Crystal  Space group  Case  Method  Remark  Result
Ni  Fm-3m  interstitial F, ferromagnetic, under 1 bar of F2, if no compound forms  RPBE  not checked against measurements  log10 of the solubility in F atoms per host atom (100 °C) -27.3; log10 of the solubility in F atoms per host atom (400 °C) -17.0; log10 of the solubility in F atoms per host atom (800 °C) -12.2
purple gold  Fm-3m  F_i, in equilibrium with F2 at 1 bar, compound phases excluded  PBEsol on rescaled r2SCAN geometries  not checked against measurements; beyond the dilute limit, so only a formal value  log10 of the solubility in F atoms per host atom (100 °C) 18.7; log10 of the solubility in F atoms per host atom (400 °C) 9.0; log10 of the solubility in F atoms per host atom (800 °C) 4.6
platinum  Fm-3m  bound vacancy–fluorine pair, equilibrated vacancies, P_HF = P_H2 = 1 bar, provided no compound phase forms  PBEsol on rescaled r2SCAN geometries  not checked against measurements; run without spin, though r2SCAN would give the crystal moments  log10 of the solubility in F atoms per host atom (100 °C) -48.8; log10 of the solubility in F atoms per host atom (400 °C) -28.6; log10 of the solubility in F atoms per host atom (800 °C) -19.1
TiAl  P4/mmm  interstitial F, under 1 bar of F2, if no compound forms  RPBE on rescaled r2SCAN geometries  not checked against measurements; run without spin, though r2SCAN would give the crystal moments; beyond the dilute limit, so only a formal value  log10 of the solubility in F atoms per host atom (100 °C) 14.7; log10 of the solubility in F atoms per host atom (400 °C) 6.2; log10 of the solubility in F atoms per host atom (800 °C) 2.3
ScAl  Pm-3m  interstitial F, under 1 bar each of HF and H2, if no compound forms  RPBE on rescaled r2SCAN geometries  not checked against measurements  log10 of the solubility in F atoms per host atom (100 °C) -5.4; log10 of the solubility in F atoms per host atom (400 °C) -4.7; log10 of the solubility in F atoms per host atom (800 °C) -4.2
nickel monosilicide  Pnma  F_i, in equilibrium with F2 at 1 bar, compound phases excluded  PBEsol on rescaled r2SCAN geometries  not checked against measurements  log10 of the solubility in F atoms per host atom (100 °C) -16.1; log10 of the solubility in F atoms per host atom (400 °C) -10.8; log10 of the solubility in F atoms per host atom (800 °C) -8.2
cobalt monosilicide  P213  F_i, in 1 bar HF + 1 bar H2, provided no compound precipitates  DFT (r2SCAN)  not checked against measurements  log10 of the solubility in F atoms per host atom (100 °C) -80.8; log10 of the solubility in F atoms per host atom (400 °C) -46.9; log10 of the solubility in F atoms per host atom (800 °C) -31.0
wolfram  Pm-3n  F_i, in 1 bar HF + 1 bar H2, provided no compound precipitates  r2SCAN+rVV10 on rescaled r2SCAN geometries  not checked against measurements  log10 of the solubility in F atoms per host atom (100 °C) -68.4; log10 of the solubility in F atoms per host atom (400 °C) -40.0; log10 of the solubility in F atoms per host atom (800 °C) -26.8
niobium trialuminide  I4/mmm  F_i, in equilibrium with F2 at 1 bar, compound phases excluded  RPBE on rescaled r2SCAN geometries  not checked against measurements; beyond the dilute limit, so only a formal value  log10 of the solubility in F atoms per host atom (100 °C) -1.6
HfN  Fm-3m  interstitial F, under 1 bar of F2, if no compound forms  r2SCAN+rVV10 on rescaled r2SCAN geometries  not checked against measurements  log10 of the solubility in F atoms per host atom (100 °C) -5.4; log10 of the solubility in F atoms per host atom (400 °C) -5.2; log10 of the solubility in F atoms per host atom (800 °C) -5.0
Al3Ru2  I4/mmm  F_i, in equilibrium with F2 at 1 bar, compound phases excluded  PBEsol on rescaled r2SCAN geometries  not checked against measurements  log10 of the solubility in F atoms per host atom (400 °C) -2.4; log10 of the solubility in F atoms per host atom (800 °C) -2.8
trinickel silicide  Pm-3m  F_i, in 1 bar HF + 1 bar H2, provided no compound precipitates  r2SCAN+rVV10 on rescaled r2SCAN geometries  not checked against measurements  log10 of the solubility in F atoms per host atom (100 °C) -65.2; log10 of the solubility in F atoms per host atom (400 °C) -38.2; log10 of the solubility in F atoms per host atom (800 °C) -25.6